crystal & case & method & remark & result \\
\hline
Si(111), with one H on each top Si atom & etch step (*Si)SiBr3 + Br2(g) → *SiBr + SiBr4(g) (Br2 breaking the last Si-Si back bond), 1.15 nm² cell & r2SCAN+rVV10 & - & zero-point correction to the activation barrier (from the adsorbed state) -0.02 eV; zero-point correction to the transition-state energy (relative to the separated reactants) -0.01 eV; zero-point correction to the adsorption energy before reaction 0.01 eV; zero-point correction to the reaction energy (from the separated reactants to the separated products) 0.02 eV \\
hydroxylated (0001) surface of wurtzite-type ZnO, bearing 5.6 bridging OH groups per square nanometre & reaction O-H* + MoO2Cl2 → O-MoO2Cl* + HCl (first ligand exchange), 1.08 nm² simulation cell & r2SCAN+rVV10 & a more strongly bound state lies off this path; other bonds change too; the polar slab has an unscreened field & zero-point correction to the activation barrier (from the adsorbed state) -0.14 eV; zero-point correction to the adsorption energy before reaction 0.10 eV \\
otherwise H-terminated Ge(110) & reaction AsH3(g) → AsH2* + H* (dissociative adsorption) at two bonded surface atoms (bare Ge and bare Ge), 1.36 nm² simulation cell & r2SCAN+rVV10 & - & zero-point correction to the activation barrier (from the adsorbed state) -0.10 eV; zero-point correction to the transition-state energy (relative to the separated reactants) -0.04 eV; zero-point correction to the adsorption energy before reaction 0.06 eV; zero-point correction to the reaction energy (from the separated reactants to the product) 0.05 eV \\
SiO$_2$(101) surface in the α-cristobalite phase with a silanol number of 4.9 OH/nm² (single silanols) & etch step (*O)3SiF + CHF3(g) → (*O)2SiF2 + *OCHF2 (CHF3 breaking the Si-O back bond), lateral cell size: 1.63 nm² & r2SCAN+rVV10 & - & zero-point correction to the activation barrier (from the adsorbed state) -0.05 eV; zero-point correction to the transition-state energy (relative to the separated reactants) -0.03 eV; zero-point correction to the adsorption energy before reaction 0.02 eV; zero-point correction to the reaction energy (from the separated reactants to the product) 0.04 eV \\
clean Ge(001)-2×1 & reaction Sb (adatom) + Ge (top layer) → Sb (top layer) + Ge (adatom) (an adatom's exchange into the top layer), 2.56 nm² cell & r2SCAN+rVV10 & - & zero-point correction to the activation barrier -0.02 eV; zero-point correction to the reaction energy 0.00 eV \\
bare α-MoO3(010) & ligand transfer O* + TiF4 → O-TiF3* + F*, which hands F to a top Mo atom (originally bonded to 6 O), 1.29 nm² cell & r2SCAN+rVV10 & the slab may be too thin & zero-point correction to the activation barrier (from the adsorbed state) 0.01 eV; zero-point correction to the transition-state energy (relative to the separated reactants) 0.03 eV; zero-point correction to the adsorption energy before reaction 0.03 eV; zero-point correction to the reaction energy (from the separated reactants to the product) 0.03 eV \\
Si$_{0.5}$Ge$_{0.5}$(100)-(2×1) slab with every dimer atom bonded to a single F & etch step F2(g) → F (on a further Ge and a further Ge) + F (on its neighbour Si), with the surface's Ge-Ge parted (the first reaction of F2 near the Ge-Si back bond of (*Si)2GeF2; once the site has reacted with 1 F2), starting geometry around one Ge atom: Ge-F bonds of 1.72 and 1.77 Å, Ge-Si bonds of 2.39 and 2.40 Å, in a cell of 1.22 nm² & r2SCAN+rVV10 & one random arrangement of the alloy; the saddle may be that of another motion & zero-point correction to the activation barrier (from the adsorbed state) -0.01 eV; zero-point correction to the transition-state energy (relative to the separated reactants) 0.01 eV \\
2×2 Ga adatom structure of clean GaN(000$\bar{1}$) & reaction N2H4(g) → N2H3* + H* (dissociative adsorption; N2H3 goes to the Ga adatom and H to the N rest atom) at an adatom and the nearest rest atom (bare Ga and bare N), 1.05 nm² simulation cell & r2SCAN+rVV10 & - & zero-point correction to the activation barrier (from the adsorbed state) -0.15 eV; zero-point correction to the transition-state energy (relative to the separated reactants) -0.06 eV; zero-point correction to the adsorption energy before reaction 0.10 eV; zero-point correction to the reaction energy (from the separated reactants to the product) 0.04 eV \\
clean Ti(0001) slab & etch step CHF3(g) → CHF (on 3 Ti) + 2 F (each on 3 Ti) (CHF3 breaking its C-F bond), in-plane supercell area: 1.19 nm2 & r2SCAN+rVV10 & r2SCAN+rVV10's magnetism here may be an artefact & zero-point correction to the activation barrier (from the adsorbed state) -0.06 eV; zero-point correction to the transition-state energy (relative to the separated reactants) -0.06 eV; zero-point correction to the adsorption energy before reaction 0 eV; zero-point correction to the reaction energy (from the separated reactants to the product) -0.13 eV \\
HfF$_4$(100) surface with one added formula unit of HfF$_4$ & ligand transfer F* + SiCl4 → Cl* + SiFCl3, which hands Cl to the added Hf atom (originally bonded to 6 F), in-plane supercell area: 1.52 nm2 & r2SCAN+rVV10 & - & zero-point correction to the activation barrier (from the adsorbed state) 0.00 eV; zero-point correction to the transition-state energy (relative to the separated reactants) 0.03 eV; zero-point correction to the adsorption energy before reaction 0.02 eV; zero-point correction to the reaction energy (from the separated reactants to the separated products) 0.02 eV \\
amorphous InGaZnO$_4$ with a surface OH concentration of 6.9 per nm² & reaction O-H* + O-AlMeCl* → (O)2AlCl* + CH4 (later ligand exchange; following O-H* + AlMe2Cl → O-AlMeCl* + CH4; the grafted Al is bonded to one O and one OH of the surface), 1.16 nm² simulation cell & r2SCAN+rVV10 & one patch of a glass that a learned potential made & zero-point correction to the activation barrier -0.12 eV; zero-point correction to the reaction energy (to the separated products) -0.05 eV \\
diamond(111), with one H on each top C atom & reaction C-H* + HfCl4 → C-HfCl3* + HCl (ligand exchange on a hydrogen-ended surface), 0.88 nm² simulation cell & r2SCAN+rVV10 & - & zero-point correction to the activation barrier (from the adsorbed state) -0.16 eV; zero-point correction to the transition-state energy (relative to the separated reactants) -0.15 eV; zero-point correction to the adsorption energy before reaction 0.01 eV; zero-point correction to the reaction energy (from the separated reactants to the separated products) -0.18 eV \\